Computed values

[r²SCAN] aluminum nitride (AlN) (space group P6_3mc), ordered alloy with S substituting for 1 of 8 N atoms, hexagonal wurtzite, P3m1-symmetric Al8N7S cell with no net charge, shear deformation in the (10-10)[-12-10] system, otherwise stress-free (remark: run without spin, though a magnetic state lies lower at the highest stress): strain energy (at 1.4% shear strain) = 0.8 meV/atom, strain energy (at 3.5% shear strain) = 5.1 meV/atom, strain energy (at 7% shear strain) = 20.1 meV/atom, strain energy (at 10.5% shear strain) = 44.3 meV/atom, strain energy (at 14% shear strain) = 76.5 meV/atom, strain energy (at 17.5% shear strain) = 115.1 meV/atom
[r²SCAN] silicon (Si) (space group Fd-3m), under uniaxial compression along [100], all other stress components relaxed: strain energy (at 24% compressive strain) = 334.1 meV/atom, strain energy (at 26% compressive strain) = 373.6 meV/atom